DFT results

HSE12 run on Ir4BiSb3P4 [P1, #1] (remark: doubtful: it includes the strain energy of another functional's geometry) finished: mixing enthalpy with respect to P21/c IrSbP and P21/c IrBiP = 6.648 meV atom⁻¹